As measured, SiC (α, P63mc) has a band gap of 3.1 eV (300 K). According to vdW-DF-cx, SiC [P3m1] has a computed widest gap near the Fermi level of 1.706 eV and a computed gap between filled and empty levels of 1.706 eV.
According to DFT-PBEsol, Cl replacing Te in a sheet of HfTeS2 (dopant: Cl, 25%) has a density of states within about 0.4 eV of the Fermi level of 0.164 states/eV per atom.
According to DFT-PBEsol, the (11-20) surface of ZrNbC2 [R-3m] (9.6 Å film) has a mean distance to the nearest neighbour of 2.168 Å, a distance between the film's outermost nuclei of 7.941 Å and a shortest distance between two atoms of 2.065 Å.
At the DFT-PBEsol level, L10-ordered GaMn shows a density of states within about 0.2 eV of the Fermi level of 0.483 states/eV per atom, a mean Fermi velocity of 5.100 10⁵ m/s, a spin polarisation near the Fermi level of -30.19 % and a largest spin moment on one atom of 2.642 μB.
At the DFT-PBE level, a neutral As interstitial in GaB6As [C2] (32-atom cell, from the pure elements) shows a formation energy of 2.20 eV.
When Ta (bcc, Im-3m) is measured, the mean surface energy is 2.9 J/m² (best value, extrapolated to 0 K). At the EAM (force field) level, the bcc Ta(110) surface (slab thickness = 9.3 Å) shows a surface energy of 1.76 J/m².
According to WC, CrWN2 [#156] (remark: doubtful) has a computed band gap of 0.00 eV.
According to DFT-PBEsol, the NiPdGe(100) surface [#129] (slab thickness = 9.0 Å) has a density of states within about 0.2 eV of the Fermi level of 0.331 states/eV per atom.
According to AM05, the SnIn(010) surface [#12] (slab thickness = 5.7 Å) (remark: doubtful: the average over energy may be far from the value at the Fermi level itself, and can even change the other way) has a density of states within about 0.2 eV of the Fermi level of 0.398 states/eV per atom.
According to MACE-MPA-0 (machine-learned potential), Fe9CoPt2 [P2/m] has a bulk modulus of 207 GPa.
At the PET-MAD-S 1.6+D3(BJ) (machine-learned potential) level, GaB3N3As [Cm] shows a volume of 12.2 Å³ per atom.
At the DFT-PBEsol level, the (110) surface of TaNiSi [F-43m] (4.0 Å film) shows a density of states within about 0.2 eV of the Fermi level of 1.472 states/eV per atom.